{"compound": "(0001)-oriented wurtzite Zn0.67Mg0.33O between shorted (111)-oriented rhodium electrodes", "system": "single-domain film of 8 cation layers, minority cations ordered in zigzag chains, sharp interfaces, fcc Rh electrodes strained to the film lattice", "method": "LDA on r2SCAN+rVV10 geometries", "remark": "the same calculation in HSE06 missed its lab check; a band edge is near the Fermi level in r2SCAN+rVV10, so carriers may spill into the film", "electron SBH at the interface on the tail side of the polarization vector [eV]": -0.04, "n-type Schottky barrier with polarisation pointing towards the interface [eV]": 0.51, "hole Schottky barrier height with polarization pointing away from the interface [eV]": 1.70, "φBp at the interface where P points from the film into the electrode [eV]": 1.14}
{"compound": "a shorted capacitor of polar (Pca21) ZrO2 (111) between Ru(0001) electrodes", "system": "6 cation planes thick, hcp Ru strained to fit the film, abrupt single-domain model, polarization counted from cubic fluorite, with 1/2 N added for each outermost cation at its top interface, polarized away from the top interface", "method": "TASK on r2SCAN+rVV10 geometries", "remark": "the same calculation in HSE06 missed its lab check", "electron SBH at the interface on the tail side of the polarization vector [eV]": 2.28, "n-type Schottky barrier with polarisation pointing towards the interface [eV]": 2.23, "hole Schottky barrier height with polarization pointing away from the interface [eV]": 2.81, "φBp at the interface where P points from the film into the electrode [eV]": 2.86}
{"compound": "short-circuited Ru(0001)/wurtzite Al0.67Sc0.33N(0001)/Ru(0001) capacitor", "system": "8 cation planes thick, ordered alloy with zigzag chains of the rarer cation, hcp Ru strained to fit the film, abrupt single-domain model, with 1/3 N removed for each outermost cation at its top interface, polarized away from the top interface", "method": "PBEsol on r2SCAN+rVV10 geometries", "remark": "the same calculation in HSE06 missed its lab check", "electron SBH at the interface on the tail side of the polarization vector [eV]": 1.05, "n-type Schottky barrier with polarisation pointing towards the interface [eV]": 1.47, "hole Schottky barrier height with polarization pointing away from the interface [eV]": 1.79, "φBp at the interface where P points from the film into the electrode [eV]": 1.37}
{"compound": "zero-bias junction of FE Hf0.5Zr0.5O2(001) (Pca2_1) with Ti-terminated TiN(111) on both sides", "system": "8-cation-plane film, ordered alloy, TiN (rock salt) strained in-plane to the film, abrupt interfaces, single domain, P referenced to cubic fluorite, Al replacing the metal in the electrode's interfacial plane at the top interface, P pointing away from the top interface", "method": "PBEsol with a finer k-mesh on r2SCAN+rVV10 geometries", "remark": "the same calculation in HSE06 missed its lab check; the film became distorted at an interface", "electron SBH at the interface on the tail side of the polarization vector [eV]": 0.66, "n-type Schottky barrier with polarisation pointing towards the interface [eV]": 0.31, "hole Schottky barrier height with polarization pointing away from the interface [eV]": 3.35, "φBp at the interface where P points from the film into the electrode [eV]": 3.70}
{"compound": "a shorted capacitor of wurtzite Al0.67Sc0.33N (0001) between Mo(110) electrodes", "system": "8 cation planes thick, ordered alloy with zigzag chains of the rarer cation, bcc Mo strained to fit the film, abrupt single-domain model, with W in place of the metal of the electrode's first plane at its top interface, polarized toward the top interface", "method": "LDA on r2SCAN+rVV10 geometries", "remark": "the same calculation in HSE06 missed its lab check", "electron SBH at the interface on the tail side of the polarization vector [eV]": 0.82, "n-type Schottky barrier with polarisation pointing towards the interface [eV]": 1.18, "hole Schottky barrier height with polarization pointing away from the interface [eV]": 2.00, "φBp at the interface where P points from the film into the electrode [eV]": 1.64}
{"compound": "short-circuited TiN(111)/wz-Al0.67Sc0.33N(0001)/TiN(111) heterostructure with each electrode terminated by its Ti plane", "system": "8 cation planes thick, ordered alloy with zigzag chains of the rarer cation, rock-salt TiN strained to fit the film, single domain, with 1/3 F added for each outermost cation at its top interface, polarized away from the top interface", "method": "PBEsol on r2SCAN+rVV10 geometries", "remark": "the same calculation in HSE06 missed its lab check; the electrode is strained by up to 5.6%; an interface reacted; a band edge is near the Fermi level in r2SCAN+rVV10, so carriers may spill into the film", "electron SBH at the interface on the tail side of the polarization vector [eV]": 0.09, "n-type Schottky barrier with polarisation pointing towards the interface [eV]": 1.52, "hole Schottky barrier height with polarization pointing away from the interface [eV]": 2.72, "φBp at the interface where P points from the film into the electrode [eV]": 1.29}
{"compound": "a shorted capacitor of wurtzite Al0.67Sc0.33N (0001) between W(110) electrodes", "system": "8 cation planes thick, ordered alloy with zigzag chains of the rarer cation, bcc W strained to fit the film, abrupt single-domain model, with 1/3 N removed for each outermost cation at its top interface, polarized away from the top interface", "method": "HSE06 band edges on the r2SCAN+rVV10 line-up", "remark": "this method missed its lab check", "electron SBH at the interface on the tail side of the polarization vector [eV]": 1.30, "n-type Schottky barrier with polarisation pointing towards the interface [eV]": 1.82, "hole Schottky barrier height with polarization pointing away from the interface [eV]": 2.94, "φBp at the interface where P points from the film into the electrode [eV]": 2.42}
{"compound": "shorted Hf0.5Zr0.5O2-based FeCAP (Pca21 phase, (111) orientation) with Ir(111) electrodes", "system": "6 cation planes thick, ordered alloy, fcc Ir strained to fit the film, abrupt single-domain model, polarization counted from cubic fluorite, with 1 O removed for each outermost cation at its top interface, polarized toward the top interface", "method": "HSE06 band edges on the r2SCAN+rVV10 line-up", "remark": "this method missed its lab check", "electron SBH at the interface on the tail side of the polarization vector [eV]": 2.41, "n-type Schottky barrier with polarisation pointing towards the interface [eV]": 1.75, "hole Schottky barrier height with polarization pointing away from the interface [eV]": 3.30, "φBp at the interface where P points from the film into the electrode [eV]": 3.95}
{"compound": "RuAl(110)/FE-Hf0.5Zr0.5O2(001) (Pca2_1)/RuAl(110) junction at zero bias (short circuit)", "system": "8 cation planes thick, ordered alloy, CsCl-type RuAl strained to fit the film, abrupt single-domain model, polarization counted from cubic fluorite, with 1 O removed for each outermost cation at its top interface, polarized away from the top interface", "method": "PBEsol with a finer k-mesh on r2SCAN+rVV10 geometries", "remark": "the same calculation in HSE06 missed its lab check", "electron SBH at the interface on the tail side of the polarization vector [eV]": 1.27, "n-type Schottky barrier with polarisation pointing towards the interface [eV]": 1.53, "hole Schottky barrier height with polarization pointing away from the interface [eV]": 2.79, "φBp at the interface where P points from the film into the electrode [eV]": 2.54}
{"compound": "a shorted capacitor of polar (Pca21) Hf0.5Zr0.5O2 (111) between Ru(0001) electrodes", "system": "6 cation planes thick, ordered alloy, hcp Ru strained to fit the film, abrupt single-domain model, polarization counted from cubic fluorite, with Mo in place of all the outermost cations and 1 O added for each outermost cation at its top interface, polarized toward the top interface", "method": "RPBE on r2SCAN+rVV10 geometries", "remark": "the same calculation in HSE06 missed its lab check; rough, as the potential in the film isn't linear; the film became distorted at an interface", "electron SBH at the interface on the tail side of the polarization vector [eV]": 1.79, "n-type Schottky barrier with polarisation pointing towards the interface [eV]": 2.10, "hole Schottky barrier height with polarization pointing away from the interface [eV]": 2.43, "φBp at the interface where P points from the film into the electrode [eV]": 2.12}
{"compound": "(0001)-oriented wurtzite Al0.67Sc0.33N between shorted (111)-oriented platinum electrodes", "system": "8 cation planes, ordered alloy with zigzag minority-cation chains, fcc Pt in-plane strained to the film, abrupt interfaces and one domain, metal atoms of the top electrode's first plane replaced by Ta, polarization pointing into the film from the top interface", "method": "r2SCAN+rVV10", "remark": "the same calculation in HSE06 missed its lab check; an electrode reconstructed", "electron SBH at the interface on the tail side of the polarization vector [eV]": 0.80, "n-type Schottky barrier with polarisation pointing towards the interface [eV]": 2.27, "hole Schottky barrier height with polarization pointing away from the interface [eV]": 2.60, "φBp at the interface where P points from the film into the electrode [eV]": 1.14}
{"compound": "short-circuited Ru(0001)/HfO2(111)/Ru(0001) capacitor with a polar Pca2_1 film", "system": "abrupt-interface single-domain slab with 10 cation planes, film lattice imposed in plane on hcp Ru, zero of polarization at cubic fluorite", "method": "LDA on r2SCAN+rVV10 geometries", "remark": "the same calculation in HSE06 missed its lab check", "electron SBH at the interface on the tail side of the polarization vector [eV]": 1.73, "n-type Schottky barrier with polarisation pointing towards the interface [eV]": 1.96, "hole Schottky barrier height with polarization pointing away from the interface [eV]": 2.55, "φBp at the interface where P points from the film into the electrode [eV]": 2.32}
{"compound": "short-circuited Mo(110)/HfO2(001)/Mo(110) capacitor with a polar Pca2_1 film", "system": "8 cation planes thick, bcc Mo strained to fit the film, abrupt single-domain model, polarization counted from cubic fluorite, with 1/2 O added and 1/2 H added for each outermost cation at its top interface, polarized toward the top interface", "method": "HSE06 band edges on the r2SCAN+rVV10 line-up", "remark": "this method missed its lab check", "electron SBH at the interface on the tail side of the polarization vector [eV]": 2.29, "n-type Schottky barrier with polarisation pointing towards the interface [eV]": 2.15, "hole Schottky barrier height with polarization pointing away from the interface [eV]": 3.84, "φBp at the interface where P points from the film into the electrode [eV]": 3.98}
{"compound": "a shorted capacitor of polar (Pca21) HfO2 (001) between Ti-ended TiN(111) electrodes", "system": "8 cation planes thick, rock-salt TiN strained to fit the film, abrupt single-domain model, polarization counted from cubic fluorite, with 1 O added for each outermost cation at its top interface, polarized away from the top interface", "method": "HSE06 band edges on the r2SCAN+rVV10 line-up", "remark": "this method missed its lab check", "electron SBH at the interface on the tail side of the polarization vector [eV]": 1.97, "n-type Schottky barrier with polarisation pointing towards the interface [eV]": 1.73, "hole Schottky barrier height with polarization pointing away from the interface [eV]": 4.16, "φBp at the interface where P points from the film into the electrode [eV]": 4.40}
{"compound": "short-circuited W(110)/HfO2(001)/W(110) capacitor with a polar Pca2_1 film", "system": "8 cation planes thick, bcc W strained to fit the film, abrupt single-domain model, polarization counted from cubic fluorite, with 1 O added for each outermost cation at its top interface, polarized toward the top interface", "method": "TASK on r2SCAN+rVV10 geometries", "remark": "the same calculation in HSE06 missed its lab check", "electron SBH at the interface on the tail side of the polarization vector [eV]": 2.22, "n-type Schottky barrier with polarisation pointing towards the interface [eV]": 2.25, "hole Schottky barrier height with polarization pointing away from the interface [eV]": 3.59, "φBp at the interface where P points from the film into the electrode [eV]": 3.56}